First-principles data

cubic O<sub>3</sub>SrTi in Pm-3m, point defect Bi<sub>Ti</sub> / DD-RSH-CAM (remark: this charge state isn't settled) / distance from the Bi atom to its nearest neighbour, O (charge +1): 2.02 Å / displacement of the Bi atom from the lattice site (charge +1): 0.00 Å / distance from the Bi atom to its nearest neighbour, O (charge -1): 2.18 Å / displacement of the Bi atom from the lattice site (charge -1): 0.03 Å